{"compound": "one hydrogen atom adsorbed on a 1T-phase SnS2 monolayer", "method": "HSE06//r²SCAN+rVV10", "remark": "the same calculation in r2SCAN+rVV10 missed its lab check on barriers; the program warned about an electronic state; may depend on the cell and k-mesh", "minimum activation energy for surface diffusion by hopping [eV]": 0.440}